Within PBE0-D3(BJ)//ωB97X-D3(BJ), an intermediate of the gas-phase ligand exchange In(CH3)3 + Al(N(CH3)2)3 → In(N(CH3)2)(CH3)2 + Al(N(CH3)2)2(CH3) (singlet, with both the old and the new bonds) (remark: not checked against measurements) is found to have an enthalpy minus the summed enthalpies of the isolated reactants, all at 298 K of -102.0 kJ/mol. Within HSE06 ΔSCF on r²SCAN geometries, a substitutional Na impurity at the Mg site neighboring a substitutional Sc impurity at the Mg site in periclase (magnesium oxide) (charge 0, atom: O with 4 Mg at 2.03 to 2.14 Å, 1 Sc at 2.08 Å and 1 Na at 2.24 Å, 2.1 Å from the defect) (remark: such values missed their lab check) is found to have an O 1s core-level shift relative to the perfect crystal of -0.02 eV. Within optB88-vdW on rev-vdW-DF2 geometries, an ordered monolayer of the thiol C11H22S (R-SH → RS* + ½ H2, R = undec-10-enyl) on bare Rh(111) (4.02 molecules per nm², 1 per cell) (remark: not checked against measurements) is found to have a reaction energy per molecule relative to the uncoated surface and gas-phase molecules (negative = favorable) of -3.13 eV. Within r²SCAN+rVV10, the reaction F(g) → F(surface) on initially bare Nb(110), after adsorbing 13.0 F per nm² (0.92 nm² cell) (remark: this method missed its lab check) is found to have an average reaction energy from zero to this coverage of -6.00 eV. Within RPBE ΔSCF on r²SCAN+rVV10 geometries, a surface Ni atom (bonded to 6 Si, and to Hf of the adsorbate; 1.4 Å below the adsorbate-free surface's top heavy atom; one of 2 alike) beside intact adsorbed HfI4 on NiSi(010) (clean surface, Pnma indexing, b = shortest axis) (coverage 0.89 × 10¹⁴ cm⁻²) (remark: its lab check passed, but had no case like this; the thin slab distorts; the surface is metastable, as it has a lower form; partly dissociated, with a bond stretched by over 18%; its calibration, in a metal, may not carry over; at best metastable, as a reacted form is lower) is found to have a Ni 2p3/2 binding energy (referenced to the Fermi level, calibrated to one measured line) of 853.28 eV. A Cl atom (in BCl2; bonded to B) of reacted BCl3 (split into BCl2 (on Al and O) and Cl (on Al)) on pristine surface of amorphous Al₂O₃ (coverage 0.90 × 10¹⁴ cm⁻²) was studied in HSE06 ΔSCF on r²SCAN+rVV10 geometries (remark: not checked against measurements; one small patch, and a learned potential made the glass; other products may be lower), where its Cl 2p3/2 binding energy shift relative to Cl bonded to B in gas-phase BCl₃ equals -1.70 eV. An ordered monolayer of the phosphonic acid C8H19O3P (R-PO(OH)2 → RPO3H* + H*, R = octyl, H* on a surface anion) on bare rutile GeO2(110) (4.2 molecules per nm², 3 per cell) was studied in rev-vdW-DF2 (remark: this kind of calculation missed its lab check; sensitive to the slab's thickness; such tilts were far too large; not every molecule is bonded to the surface; a proton has passed between the heads, so the equation gives their average form), where its average angle between the molecular tails and the surface normal equals 38.7 deg. Within DFT-HSE06, a substitutional Al impurity at the Ga site neighboring a substitutional Zn impurity at the Ga site in beta-gallium oxide in C2/m (charge +1, spin 1, on the Ga site with 4 O at a mean 1.84 Å and the Ga site with 6 O at a mean 2.00 Å, about C1 symmetry, nucleus: Ga with 4 O at 1.81 to 1.91 Å, 4.82 Å from the atom with the most spin) is found to have a ⁶⁹Ga quadrupolar coupling constant C_Q of 30.6 MHz, a η of 0.70, a net spin within the atom's Voronoi cell of -0.006 electrons, a s contribution to the site's PAW-sphere spin magnetisation of -0.004 electrons, a p contribution to the site's PAW-sphere spin magnetisation of -0.008 electrons and a d-projected spin magnetization within the atom's PAW sphere of 0.003 electrons. Within G0W0@ωB97X-D3(BJ)//ωB97X-D3(BJ), gaseous ZnClBr (name: bromochlorozinc) (remark: not checked against measurements) is found to have an IE of occupied level 8, numbered from the top with degenerate levels merged of 25.1 eV. Within DFT-HSE06, a substitutional O impurity at the C site neighboring a substitutional Ti impurity at the Si site in 4H-silicon carbide in P6₃mc (4H polytype, charge -1, spin 1/2, on the hexagonal site of C and the quasi-cubic site of Si, about Cs symmetry, nucleus: Si with 3 C at 1.88 to 1.93 Å and 1 Ti at 2.61 Å, 2.61 Å from the atom with the most spin) (remark: the isotropic part lacks core polarization) is found to have a ²⁹Si a_iso of 74.5 MHz and an anisotropic HF interaction constant b for ²⁹Si (defined by A∥ = a + 2b) of 4.92 MHz. The reaction Ga-O-H* + ZnEt2 → Ga-O-ZnEt* + C2H6 (next cycle's ligand exchange; following O-H* + GaMe3 → O-GaMe2* + CH4 and then O-GaMe2* + H2O → O-GaMe(OH)* + CH4 and then O-GaMe(OH)* + H2O → O-Ga(OH)2* + CH4; the grafted Ga is bonded to one O and one OH of the surface) on α-cristobalite SiO2(101) with 4.9 single silanols per nm² (1.63 nm² cell) was studied in RPBE//r²SCAN+rVV10 (remark: not checked against measurements; the starting surface has a lower form), where its E(pre-reaction complex) − E(surface) − E(gas-phase reactant) equals 0.15 eV, its overall reaction energy ΔE (isolated reactants → isolated products) equals -0.84 eV, its energy change on going from infinitely separated reactants to surface-bound products, before any desorb equals -0.62 eV and its desorption energy of the gas-phase product equals -0.22 eV. NH₄⁺-assisted Ge–Si cleavage by aqueous HF₂⁻ in the GeH(OH)₂-SiH₃ model of SiGe (extra explicit H2O: 3, etchant: 1 mol/L, preassociated, mechanism: associative) was studied in r²SCAN-D4/SMD//B3LYP-D4 (remark: this method missed its lab check), where its G_rel of the reactant complex (RC) at 25 °C, with the infinitely separated reactants set to zero equals 7.2 kJ/mol, its ΔG(INT1, adduct) at 25 °C relative to separated reactants equals 29.8 kJ/mol, its Gibbs free energy change ΔG on going from the separated reactants to the second TS (Ge–Si scission) at 25 °C equals 142.8 kJ/mol, its relative free energy of the bond-cleaved second intermediate bearing a new group on its center (25 °C, sum of isolated reactants set to zero) equals 128.8 kJ/mol, its Gibbs energy ΔG of transition state 3 (involving 2 hydrogen transfers) at 25 °C referenced to the reactants at infinite separation equals 121.9 kJ/mol and its free energy of the product complex with respect to the isolated reactants at 25 °C equals -29.2 kJ/mol. The (331) surface of TiN in Fm-3m (unreconstructed, vicinal to Ti-ended (111), second lowest-energy edge termination in PBEsol at midway chemical potentials, whose least coordinated atom is Ti with 2 neighbours, with 0.33 fewer N atoms per period than the crystal and its terraces would have) was studied in DFT-PBEsol (remark: not checked against measurements), where its γ_surf (chemical potentials midway between the pure elements' limits) equals 4.31 J m⁻². Within DFT-HSE06, Ag on Ga's site in wurtzite GaN in P63mc (charge 0, spin 1, about Cs symmetry, nucleus: N with 3 Ga at 1.89 to 1.92 Å and 1 Ag at 2.13 Å, 3.49 Å from the atom with the most spin, mean of 2 alike) is found to have a principal component of A(¹⁴N) with the smallest absolute value of 0.15 MHz, a ¹⁴N principal hyperfine coupling constant (middle by magnitude) of 1.87 MHz, a largest-magnitude principal value of the ¹⁴N hyperfine tensor of 12.8 MHz and a core contribution to A_iso(¹⁴N) of -4.72 MHz. One triplet O2 molecule in TiSi₂O₆ glass (most favorable site in one cell, center to nearest glass atom 3.09 Å before insertion, shortest contact after insertion 3.04 Å for O–O) was studied in r²SCAN+rVV10 (remark: not checked against measurements; a learned potential made the glass; the search can miss sites where the gas takes an electron or reacts), where its ΔE_sol (free gas → dissolved state, negative if exothermic) equals -0.32 eV and its ZPE term in the dissolution energy equals 0.02 eV. A Hf atom (bonded to 6 O at 1.99 to 2.24 Å; 2.1 Å from the defect's centre; 1.1 Å into the monoclinic HfO2 from the interface) at an O vacancy (charge +2; 0.6 Å into the amorphous SiO2 from the interface) in a stack of HfO₂ (monoclinic, (001) orientation) on SiO₂ (amorphous) was studied in DFT-HSE06 (remark: one small model of the interface), where its q_IAO(Hf) in the ground state equals 1.63 e. Within HSE06 ΔSCF on r²SCAN geometries, a Ga atom (neighbours O at 1.82, 1.83, 1.88 and 1.89 Å; nearest metal Zn at 2.85 Å; 3.8 Å from the defect) at interstitial H (charge +1; as a hydroxyl; nearest metals Ga at 2.3 Å, Zn at 2.6 Å, Zn at 2.6 Å, Ga at 3.0 Å and Zn at 3.3 Å) in Ga-Zn-O in the amorphous phase (Ga:Zn at. ratio 2:1) (remark: not checked against measurements; a learned potential made the glass; without the cell's charged background, about 0.2 eV higher per unit of positive charge) is found to have a ΔBE(Ga 2p) relative to the Ga mean in the defect-free film of 0.30 eV. an O vacancy with 2 N in place of 2 O beside it near the interface of amorphous Al2O3 on ZnO(11-20) (d_int = 0.5 Å (in a-Al₂O₃, from interface #1)) was studied in DFT-r2SCAN (remark: one site in one model; shallow levels aren't counted), where its q(E_F = E_VBM), ZnO equals 1 e and its equilibrium charge state with E_F at the conduction band edge of ZnO equals 0.00 e. A Ga atom (bonded to 5 O; 3.85 Å from the defect) at an O vacancy holding one H (charge -1; as H on metal; the missing O was bonded to 2 In and 1 Ga; nearest metals Ga at 1.5 Å, In at 2.0 Å, In at 2.6 Å, In at 3.2 Å and Ga at 3.2 Å) in In-Ga-O in the amorphous phase (In:Ga at. ratio 2:1) was studied in DFT-r2SCAN (remark: such values missed their lab check; a learned potential made the glass; it may ionize in a larger cell; metals trap two of the electrons, and in HSE06 such forms are almost never as stable as charge +1), where its ⁷¹Ga C_Q equals 9.1 MHz and its quadrupole asymmetry parameter η equals 0.69. Within harmonic transition-state theory on optB88-vdW//rev-vdW-DF2, the Pt(111) surface reaction step PtF₆(s) + Si(CH₃)₃(s) → PtF₅(s) + SiF(CH₃)₃(s), with (s) denoting an adsorbed surface species (remark: the same calculation in rev-vdW-DF2 missed its lab check on barriers; the saddle is only one stage's, and another may be higher; a lower minimum lies just before the saddle; DFT didn't follow the whole path) is found to have a log10 of the forward rate coefficient in s⁻¹ per surface site at 200 °C, for unit coverages of the reactants of 6.9, a log10 of the forward rate coefficient in s⁻¹ per surface site at 300 °C, for unit coverages of the reactants of 7.8 and a log10 of the forward rate coefficient in s⁻¹ per surface site at 400 °C, for unit coverages of the reactants of 8.5. Within rev-vdW-DF2, an ordered monolayer of the alkene C6H12 (Ge-H* + R-CH=CH2 → Ge-CH2CH2R*, R = butyl) on H-terminated Ge(111) (one H per surface Ge atom) (coverage 4.81 molecules nm⁻², 2 per surface cell) (remark: this kind of calculation missed its lab check; such tilts were far too large) is found to have an average angle between the molecular tails and the surface normal of 39.5 deg. Within optB88-vdW//rev-vdW-DF2, the reaction Si(CH3)(CHCH2)* → SiCH3* + CH2CH* on Al/Cu-terminated θ-CuAl2(101) (remark: not checked against measurements; the surface itself rearranges) is found to have an energy change of the surface reaction, each species adsorbed on its own of -0.02 eV. Al GB diffusion, Σ13 (510)[001] symmetric tilt boundary in bcc Mo was studied in DFT-PBEsol (remark: the same calculation in r2SCAN missed its lab check), where its relative energy of substitutional Al, referenced to the most stable Al state there equals 0.00 eV, its ΔE(Al_Mo–V_Mo) vs. the lowest-energy Al configuration there equals 1.18 eV and its energy of the Al interstitial/interstitialcy relative to the lowest-energy Al configuration there equals 0.82 eV. ruthenium (Ru) in P6₃/mmc (pure shear stress on the (112̄0) plane in the [0001] direction) was studied in RPBE, where its true shear stress at a shear strain of 1.4% equals 2.50 GPa, its true shear stress at a shear strain of 3.5% equals 6.17 GPa, its true shear stress at a shear strain of 7% equals 11.8 GPa and its true shear stress at a shear strain of 10.5% equals 16.0 GPa. Within r²SCAN+rVV10, the etch step (*Si)3Si(OH) + H2O(g) + H2O(g) → (*Si)2Si(OH)2 + *SiH + H2O(g) (H2O breaking the Si-Si back bond, with a second H2O as the proton's relay) on (111) face of silicon with all top-layer atoms singly terminated by OH (lateral cell size: 1.15 nm²) (remark: the saddle covers only a later part of the step) is found to have a zero-point energy correction to the barrier relative to the adsorbed reactant of -0.19 eV and a transition-state ZPVE relative to that of the separated reactants of 0.06 eV. Within DFT-r2SCAN, a substitutional Fe impurity at the N site in hafnium nitride (HfN) in Fm3̄m (remark: not checked against measurements) is found to have a defect formation energy of dissolved Fe, chemical potentials set by bulk Fe and N₂ of 6.46 eV. An O atom (bonded to 2 Ga and 1 Zn at 1.85 to 1.98 Å) in amorphous Ga-Zn oxide (Ga:Zn = 1:1) (defect-free, quenched sample 7) was studied in HSE06 on r²SCAN geometries (remark: such values missed their lab check; a learned potential made the glass), where its ¹⁷O quadrupole coupling constant (C_Q) equals 5.90 MHz. Within harmonic transition-state theory on rev-vdW-DF2, the reaction Ni(EtCp)* → Ni* + (EtCp)* on Al-terminated NiAl(100) (remark: this method missed its lab check on barriers) is found to have a lg(k_fwd/s⁻¹) at 200 °C of -1.4, a lg(k_fwd/s⁻¹) at 300 °C of 0.9, a lg(k_fwd/s⁻¹) at 400 °C of 2.6 and a log10(k_rev/s⁻¹) at 300 °C, per site at unit coverages of 0.7. Within DFT-r2SCAN, a substitutional Ge impurity at the Mo site in Mo₃Al in Pm3̄n (remark: not checked against measurements) is found to have a defect formation energy of dissolved Ge, chemical potentials fixed by bulk Ge and bulk Mo of 1.68 eV. the aqueous cleavage of the Si-As bond of SiH2(OH)-AsH2 (a cluster model of arsenic-doped silicon) by OH⁻ with N(CH3)4⁺ (3 further explicit waters, etchant at 1 mol/L, its parts already together, associative path) was studied in ωB97M-V/C-PCM//B3LYP-D4 (remark: this method missed its lab check; the change with temperature is unreliable), where its log10 k (Eyring, per bond, k in s⁻¹, 80 °C, 1 M preassociated etchant) equals 4.6. Within RPBE//rev-vdW-DF2, Al(CH₃)₂ adsorbed on the Al-terminated (100) face of RuAl after preadsorption of 11.2 CO species per nm² (periodic surface cell of 1.07 square nanometres) (remark: the same calculation in rev-vdW-DF2 missed its lab check on clean surfaces; the layer rearranges into a higher form than its reference, and a lower one may exist; an adsorbed state may be short-lived; it binds differently on the clean surface) is found to have a change in adsorption energy relative to the clean surface (positive = weaker binding) of 2.64 eV. Within DFT-PBEsol, Ca₂Pt₂Cd in Immm (remark: not checked against measurements) is found to have a total Fermi surface area, summed over both spins of 21.4 Å⁻², a Fermi velocity averaged over the Fermi surface of 7.25 ×10⁵ m/s and an electronic density of states at the Fermi energy, N(E_F) of 0.430 states/(eV atom).